formula	space group	system	method	result
Co<sub>2</sub>CuGe<sub>2</sub>	#51	-	r2SCAN+DMFT at 600 K with a fixed double counting, paramagnetic	paramagnet's gap by DMFT 0.0 eV; mass enhancement by DMFT 1.37; electronic heat capacity coefficient γ by DMFT, per formula unit 10.6 mJ/(mol K²); largest instantaneous local moment along one axis by DMFT 1.37 μB; paramagnet's largest lasting local moment along one axis by DMFT 0.21 μB
Ti<sub>3</sub>Co<sub>2</sub>Ga<sub>3</sub>	#193	double counting: fixed, bands: pbesol, kelvin: 600	PBEsol+DMFT at 600 K with a fixed double counting, paramagnetic	paramagnet's gap by DMFT 0.0 eV; mass enhancement by DMFT 1.43; electronic heat capacity coefficient γ by DMFT, per formula unit 35.7 mJ/(mol K²); paramagnet's largest lasting local moment along one axis by DMFT 0.41 μB; largest instantaneous local moment along one axis by DMFT 1.653 μB